{"formula": "slab model of the orthorhombic Pca21 ZrO₂ (111) surface (free-standing, 6 cation layers)", "case": "polar axis c, with 1 × (OH⁻ added on the positive face and H⁺ added on the negative face), doped with 1 Ti for Zr per 46 Å² cell, dopants in the outermost cation layer at the polarization's positive face", "xc": "r²SCAN on r²SCAN+rVV10 geometries", "remark": "not checked against measurements", "solution energy (taking up rutile TiO2 and giving off monoclinic ZrO2) [eV per Ti]": 0.099}